With hybrid DFT (HSE06), we obtain for the (100) surface of Fe7Ni3 (C2/m) (18.8 Å film) (remark: doubtful: it includes the strain energy of another functional's geometry) a surface energy of 1.9 J/m2.